DFT results

With DFT (r2SCAN), we obtain for the neutral gallium vacancy (V_{Ga}) (site 4 of 4) in Bi5 Ga6 Sb1 (Pmm2, #25) (24-atom cell, from the pure elements) a formation energy of 1.27 eV. With DFT (PBEsol), we obtain for neutral interstitial oxygen (O_{i}) in fcc La (Fm-3m, #225) (36-atom cell, from the pure elements) a formation energy of -5.49 eV. Calculations on a neutral Cd vacancy in wurtzite CdSe (P63mc) (36-atom cell, Cd-rich) with PBE+D3(BJ) (remark: doubtful: it includes the strain energy of another functional's geometry) yield a formation energy of 3.19 eV. With PET-MAD-S 1.6 (machine-learned potential), we obtain for the neutral titanium vacancy (V_{Ti}) (next to 4 C and 2 N) in C1 N2 Ti3 (I4/mmm, #139) (30-atom cell, from the pure elements) a formation energy of 5.95 eV. Calculations on the neutral sulfur vacancy (V_{S}) in C2 Cu1 N2 S2 (P-1, #2) (28-atom cell, from the pure elements) with r2SCAN+D3(BJ) (remark: doubtful: it includes the strain energy of another functional's geometry) yield a formation energy of 1.65 eV. Calculations on a neutral sulfur-on-antimony antisite defect (S_{Sb}) (site 2 of 3) in In1 S6 Sb3 (Cm, #8) (30-atom cell, from the pure elements) with PBE+D4 yield a formation energy of 1.44 eV. Calculations on neutral interstitial lithium (Li_{i}) in Mg2 O3 Zn1 (Immm, #71) (30-atom cell, from the pure elements) with MACE-MPA-0+D3(BJ) (machine-learned potential) yield a formation energy of 1.92 eV. Calculations on a neutral Sb-on-Cr antisite in CuAl2-type CrSb2 (I4/mcm) (24-atom cell, Cr-rich) with SevenNet-l3i5 (machine-learned potential) yield a formation energy of 1.02 eV.